vanadium nitride (VN) in P-6m2, No. 187, Os diffusion by exchange with a vacancy, substitutional on the N site, paired with V_N
functional: RPBE on r2SCAN geometries
remark: not checked against measurements; the host rearranges differently round the pair and the lone vacancy
solute-vacancy binding energy (positive if they attract): 1.72 eV

intermetallic OsAl in Pm-3m, No. 221, Sc diffusion by exchange with a vacancy, from substitutional Sc on the Os sublattice plus an Os vacancy, the most stable pair having Sc on an Al site
functional: optB86b-vdW on r2SCAN geometries
remark: not checked against measurements; the host rearranges differently round the pair and the lone vacancy
solute-vacancy binding energy (positive if they attract): 0.16 eV

purple plague (AuAl2) in Fm-3m, No. 225, Hf diffusion by exchange with a vacancy, substitutional on the Al site, paired with V_Al
functional: DFT (r2SCAN)
remark: not checked against measurements
solute-vacancy binding energy (positive if they attract): 0.11 eV

MoSi2 in I4/mmm, Sb migration by the vacancy mechanism, on Si's site, paired with a vacancy of Si
functional: RPBE on r2SCAN geometries
remark: not checked against measurements; may not be converged with the cell's size
solute-vacancy binding energy (positive if they attract): 0.90 eV

NiAl in Pm-3m, V migration by the vacancy mechanism, on Ni's site, paired with a vacancy of Ni
functional: DFT (r2SCAN)
remark: not checked against measurements
solute-vacancy binding energy (positive if they attract): 0.12 eV

trinickel silicide (Ni3Si) in Pm-3m, No. 221, Be diffusion by exchange with a vacancy, substitutional on the Ni site, paired with V_Ni
functional: DFT (r2SCAN)
remark: not checked against measurements
solute-vacancy binding energy (positive if they attract): 0.03 eV

ZrB2 in P6/mmm, Ca migration by the vacancy mechanism, on Zr's site, paired with a vacancy of Zr
functional: DFT (r2SCAN)
remark: not checked against measurements; may not be converged with the cell's size
solute-vacancy binding energy (positive if they attract): -0.36 eV

MoN in Pnma, V migration by the vacancy mechanism, on Mo's site, paired with a vacancy of Mo, axes b < c < a
functional: DFT (r2SCAN)
remark: not checked against measurements; the perfect host can distort, which makes this less sure
solute-vacancy binding energy (positive if they attract): 0.00 eV